## calcium oxide CaO2 (I4/mmm)
HSE06 results
calculated bandgap energy: 5.04 eV

## Sb2TeI (R-3m)
HSE06 results
calculated bandgap energy: 0.50 eV